{"compound": "SrPdP(11-20) slab", "space_group": "P-6m2, No. 187", "system": "8.2-Å-thick slab", "method": "BLYP", "electronic DOS in a window of about ±0.2 eV centered on the Fermi energy [states/eV per atom]": 0.671}
{"compound": "VCr(111) slab", "space_group": "Fd-3m, No. 227", "system": "16.6-Å-thick slab", "method": "LDA", "electronic DOS in a window of about ±0.2 eV centered on the Fermi energy [states/eV per atom]": 0.886}
{"compound": "Sc₃GeS₂(11-20) slab", "space_group": "P-3m1, No. 164", "system": "3.7-Å-thick slab", "method": "PBEsol", "electronic DOS in a window of about ±0.2 eV centered on the Fermi energy [states/eV per atom]": 0.518}
{"compound": "YFe₂Ge₂(100) slab", "space_group": "I4/mmm, No. 139", "system": "3.9-Å-thick slab", "method": "HISS", "electronic DOS in a window of about ±0.2 eV centered on the Fermi energy [states/eV per atom]": 0.276, "electron spin polarization in an energy window around E_F [%]": 89.23, "largest atomic spin magnetic moment [Bohr magnetons]": 2.760}
{"compound": "Sc₂PdCu₂", "space_group": "P4/mbm, No. 127", "method": "BEEF-vdW", "electronic DOS in a window of about ±0.2 eV centered on the Fermi energy [states/eV per atom]": 0.839}
{"compound": "IrRh₂NiAl₄(10-10) slab", "space_group": "R-3m, No. 166", "system": "3.6-Å-thick slab", "method": "r2SCAN", "electronic DOS in a window of about ±0.2 eV centered on the Fermi energy [states/eV per atom]": 0.340}
{"compound": "Fe₄Co", "space_group": "Fmmm, No. 69", "method": "LDA", "electronic DOS in a window of about ±0.2 eV centered on the Fermi energy [states/eV per atom]": 0.663, "electron spin polarization in an energy window around E_F [%]": -25.65, "largest atomic spin magnetic moment [Bohr magnetons]": 2.614}
{"compound": "VPt₃Zn₂(110) slab", "space_group": "P4/mmm, No. 123", "system": "7.8-Å-thick slab", "method": "r2SCAN", "electronic DOS in a window of about ±0.2 eV centered on the Fermi energy [states/eV per atom]": 0.699}
{"compound": "UCuSb₂", "space_group": "P4/nmm, No. 129", "method": "N12", "electronic DOS in a window of about ±0.2 eV centered on the Fermi energy [states/eV per atom]": 1.564, "electron spin polarization in an energy window around E_F [%]": 81.99, "largest atomic spin magnetic moment [Bohr magnetons]": 2.310}
{"compound": "MgLaCu(10-10) slab", "space_group": "P-62m, No. 189", "system": "6.6-Å-thick slab", "method": "LDA", "electronic DOS in a window of about ±0.2 eV centered on the Fermi energy [states/eV per atom]": 0.916}
{"compound": "Hf₂Ni₃Cu₄(001) slab", "space_group": "C2/m, No. 12", "system": "6.0-Å-thick slab", "method": "r2SCAN+rVV10", "electronic DOS in a window of about ±0.2 eV centered on the Fermi energy [states/eV per atom]": 0.772}
{"compound": "HfGe2", "system": "(100) film, about 8 Å thick", "method": "PBEsol", "electronic DOS in a window of about ±0.2 eV centered on the Fermi energy [states/eV per atom]": 0.688}